wurtzite GaN in P63mc, F on N's site next to Fe on Ga's site, charge +1, spin 2, about Cs symmetry, nucleus: Ga with 4 N at 1.91 to 1.95 Å, 3.31 Å from the atom with the most spin
functional: r2SCAN on HSE06 geometries
remark: the isotropic part lacks core polarization; in a test radical the isotropic part was over 25% off the all-electron value
isotropic hyperfine parameter a(⁶⁹Ga): 13.3 MHz
⁶⁹Ga anisotropic hyperfine parameter b (A∥ = a + 2b): 1.12 MHz

β-Ga2O3 in C2/m, Li on Ga's site next to N on O's site, charge +1, spin 1, on the Ga site with 4 O at a mean 1.84 Å and the O site with 3 Ga at a mean 1.91 Å, about C1 symmetry, nucleus: Ga with 4 O at 1.83 to 1.85 Å, 3.99 Å from the atom with the most spin
functional: r2SCAN on HSE06 geometries
remark: the isotropic part lacks core polarization; in a test radical the isotropic part was over 25% off the all-electron value
isotropic hyperfine parameter a(⁶⁹Ga): 6.29 MHz
⁶⁹Ga anisotropic hyperfine parameter b (A∥ = a + 2b): 0.78 MHz